DFT-r2SCAN run on Ca2N2Br (C2/c, monoclinic), +1% biaxial strain in the (010) plane (remark: doubtful: the average over energy may be far from the value at the Fermi level itself, and can even change the other way) finished: electronic density of states near the Fermi level (within about 0.2 eV) = 0.353 states/eV per atom
DFT-HSE06 run on Sc3Ni4Zn2 (C2/m) finished: electronic density of states near the Fermi level (within about 0.2 eV) = 0.375 states/eV per atom
rev-vdW-DF2 run on Ge3Se2S (Amm2, orthorhombic) finished: electronic density of states near the Fermi level (within about 0.2 eV) = 0.074 states/eV per atom
revTPSS run on WRu2Pt (Amm2, orthorhombic), -1% biaxial strain in the (001) plane finished: electronic density of states near the Fermi level (within about 0.2 eV) = 0.735 states/eV per atom, strain energy = 4.620 meV per atom, mean in-plane stress σ_∥ (positive = tensile) = -5.293 GPa
N12 run on AgAu2Pb (Cmc2_1, orthorhombic), -2.25% biaxial strain in the (100) plane, other dimensions held (remark: doubtful) finished: electronic density of states near the Fermi level (within about 0.2 eV) = 0.350 states/eV per atom
optB88-vdW run on W8Pt (I4/mmm, tetragonal), at 4 GPa finished: electronic density of states near the Fermi level (within about 0.2 eV) = 0.814 states/eV per atom
DFT-HSE06 run on YPb3 (Pm-3m, cubic) (remark: doubtful) finished: electronic density of states near the Fermi level (within about 0.2 eV) = 0.467 states/eV per atom, mean Fermi velocity ⟨v_F⟩ = 6.992 10⁵ m/s
r2SCAN+D3(BJ) run on BaAu (Pm-3m, cubic) finished: electronic density of states near the Fermi level (within about 0.2 eV) = 0.801 states/eV per atom, mean Fermi velocity ⟨v_F⟩ = 6.276 10⁵ m/s